{"compound": "α-sodium ferrite", "system": "(10-11) facet, terminated by half a layer of Na, with O beneath, from the bulk band edges", "method": "r2SCAN+U", "E_vac − E_CBM [eV]": 2.36}
{"compound": "BaSrHf2O6", "space_group": "I-42m", "system": "(001) surface, ending in BaSrO2 over Hf2O4, from the bulk band edges", "method": "r2SCAN", "E_vac − E_CBM [eV]": -0.34}
{"compound": "TbNi2B2", "space_group": "C2/c", "system": "(310) surface, ending in NiB2 over Tb", "method": "r2SCAN", "outward shift δz of outer B atoms with respect to mid-slab [Å]": -0.14, "outward shift δz of outer Ni atoms with respect to mid-slab [Å]": -0.16}
{"compound": "rhombohedral BaGe7P12", "space_group": "No. 148", "system": "(02-21) facet, terminated by half a layer of Ge, with P beneath, from the bulk band edges", "method": "HSE06", "IP [eV]": 5.17}
{"compound": "hafnon (hafnium silicate)", "system": "N substitutional on O", "method": "PBE0", "trap level Et − Ev (2+/+) [eV]": 1.51, "trap level Et − Ev (+/0) [eV]": 1.77, "trap level Et − Ev (0/-) [eV]": 3.00}
{"compound": "trigonal AlGeO3", "space_group": "No. 162", "system": "(11-20) facet, terminated by 2 O, with O beneath", "method": "r2SCAN", "energy of filled surface states above the top of the valence band [eV]": 0.92, "lowest empty surface level below the bottom of the conduction band [eV]": 0.61, "mean in-plane tensile surface stress [N/m]": 0.0}
{"compound": "diamond cubic Si", "space_group": "Fd-3m", "system": "Sb on Si's site next to interstitial Cl", "method": "HSE06", "remark": "Sb_Si–Cl_i(+2) is lower with its parts further apart", "association energy (positive means attraction) for EF at the VBM [eV]": -0.45, "association energy (positive means attraction) for EF at midgap [eV]": -0.45}
{"compound": "cubic CeSn3", "space_group": "No. 221", "system": "(110) facet, terminated by half a layer of CeSn, with 2 Sn beneath", "method": "r2SCAN", "mean in-plane tensile surface stress [N/m]": 0.9}
{"compound": "tetragonal TbFe2Si2", "space_group": "No. 139", "system": "(101) facet, terminated by half a layer of Tb, with Fe beneath", "method": "r2SCAN", "surface energy [J/m^2]": 1.99}
{"compound": "monoclinic V3Se4", "space_group": "No. 12", "system": "Si in dilute solid solution", "method": "r2SCAN", "remark": "it replaces V; with a chemical potential of -1.92 eV for the replaced atom", "dissolution energy from the elemental solute [eV]": 0.30}
{"compound": "K4Ge(P2S6)2", "space_group": "C2/c", "system": "(11-1) surface, ending in S over half a plane of K, S, S and K, from the bulk band edges", "method": "r2SCAN+rVV10", "E_vac − E_CBM [eV]": 3.01}
{"compound": "rhombohedral aluminum carbide", "system": "Al-on-C antisite, crystallographic site 3a located at 0, 0, 0", "method": "HSE06", "remark": "further charges may be stable", "trap level Et − Ev (3+/+) [eV]": 0.57, "trap depth Ec − Et (3+/+) [eV]": 1.58, "trap level Et − Ev (+/0) [eV]": 0.74, "trap depth Ec − Et (+/0) [eV]": 1.42, "trap level Et − Ev (0/-) [eV]": 1.03, "trap depth Ec − Et (0/-) [eV]": 1.13}
{"compound": "monoclinic Ba3Er2Cu2PtO10", "space_group": "No. 12", "system": "(11-1) facet, O-terminated, with BaCu beneath", "method": "r2SCAN", "outward shift δz of outer O atoms with respect to mid-slab [Å]": -0.05}
{"compound": "CsAgO", "space_group": "I4/mmm", "system": "O vacancy", "method": "HSE06", "remark": "further charges may be stable", "trap level Et − Ev (+/0) [eV]": 0.74, "trap depth Ec − Et (+/0) [eV]": 2.00}
{"compound": "monoclinic BiMgO3", "space_group": "No. 14", "system": "(001) facet, O-terminated, with O and 2 Bi beneath, from the bulk band edges", "method": "r2SCAN", "IP [eV]": 4.86}
{"compound": "cubic scandium oxide", "system": "oxygen divacancy (V_O–V_O)", "method": "HSE06", "association energy (positive means attraction) for (V_O-V_O)^4+ formed from V_O^2+ + V_O^2+ [eV]": -0.80, "association energy (positive means attraction) for (V_O-V_O)^3+ formed from V_O^+ + V_O^2+ [eV]": -0.37, "association energy (positive means attraction) for (V_O-V_O)^2+ formed from V_O^+ + V_O^+ [eV]": -0.09, "association energy (positive means attraction) for (V_O-V_O)^+ formed from V_O^0 + V_O^+ [eV]": 0.36, "association energy (positive means attraction) for (V_O-V_O)^0 formed from V_O^0 + V_O^0 [eV]": 0.17, "association energy (positive means attraction) for (V_O-V_O)^- formed from V_O^- + V_O^0 [eV]": 0.36}
{"compound": "TiFeRhAl", "space_group": "F-43m", "system": "(100) surface, ending in TiAl over FeRh, from the bulk band edges", "method": "r2SCAN", "IP [eV]": 4.10}
{"compound": "Cu2Ga2TeS3", "space_group": "C2", "system": "Mg on Cu's site, in the growth that favours it most", "method": "r2SCAN with HSE06 band edges", "remark": "further charges may be stable", "formation energy in the +1 charge state with the Fermi level at the valence band maximum [eV]": -0.23, "formation energy in the -1 charge state with the Fermi level at the valence band maximum [eV]": 3.14}
{"compound": "beta-silver metavanadate", "space_group": "No. 8", "system": "vanadium monovacancy, crystallographic site 2a located at 0.87, 0, 0.3", "method": "r2SCAN with HSE06 band edges", "remark": "further charges may be stable", "zero-phonon line for hole capture in charge state -4 [eV]": 2.03, "relaxation energy E_rel (hole capture, initial charge -4) [eV]": 0.35, "mean phonon energy ħω for hole capture at q = -4 [meV]": 33, "classical barrier height Eb for nonradiative h⁺ capture at q = -4 [eV]": 2.05, "Eem (radiative h⁺ capture, initial charge -4) [eV]": 1.69, "FWHM at 300 K of the luminescence from hole capture by a centre of charge -4 [eV]": 0.34}
{"compound": "B2 cobalt aluminide", "system": "(111) facet, Co-terminated, with Al beneath", "method": "r2SCAN", "work function φ [eV]": 4.03}
{"compound": "tetragonal BaPd2SbP", "space_group": "No. 139", "system": "(101) facet, Pd-terminated, with Ba beneath", "method": "r2SCAN", "work function φ [eV]": 3.12}
{"compound": "monoclinic gallium oxide", "system": "In-Mg pair (In_Ga–Mg_Ga)", "method": "HSE06", "remark": "shallow levels aren't counted", "most positive stable net charge [e]": 1, "lowest stable charge state [e]": -1}
{"compound": "orthorhombic TiW", "space_group": "No. 38", "system": "single Ti ↔ W site swap, charge: 0", "method": "r2SCAN", "energy required to interchange two atoms on nearby lattice sites [eV]": 0.07}
{"compound": "CaAl2O4", "space_group": "P21/m", "system": "O vacancy, site 2e at 0.64 0.25 0.07", "method": "r2SCAN with HSE06 band edges", "remark": "further charges may be stable", "zero-phonon line for hole capture in charge state +1 [eV]": 3.59, "relaxation energy E_rel (hole capture, initial charge +1) [eV]": 1.59, "mean phonon energy ħω for hole capture at q = +1 [meV]": 73, "HR factor S, lower limit (h⁺ capture, charge state +1)": 21.7, "classical barrier height Eb for nonradiative h⁺ capture at q = +1 [eV]": 0.64, "Eem (radiative h⁺ capture, initial charge +1) [eV]": 2.01}